First-principles data

PBEsol on HSE06 geometries run on Si3N4 on the polar faces of Al0.25Ga0.75N, interstitial H (charge +1; 4.7 Å into the amorphous Si3N4 from the interface at the N face (000-1) of Al0.25Ga0.75N; nearest its centre are H at 0.0 Å, N at 1.0 Å and N at 1.9 Å) in a stack (remark: atoms' shifts narrowly missed their lab check; one small model of the interface) finished: defect-induced initial-state N 1s core-level shift for one atom 1.0 Å from the defect center = 0.22 eV, defect-induced initial-state N 1s core-level shift for one atom 1.9 Å from the defect center = 1.27 eV, defect-induced initial-state N 1s core-level shift for one atom 2.3 Å from the defect center = 0.37 eV, defect-induced initial-state Si 2p core-level shift for one atom 2.3 Å from the defect center = 1.05 eV, defect-induced ΔEB(Si 2p) (initial state, one atom 2.4 Å from the defect center, lower of 2 distinct values there) = -0.14 eV, defect-induced initial-state Si 2p binding-energy shift for one atom 2.4 Å from the defect center (higher-valued of 2 site types at that distance) = 0.45 eV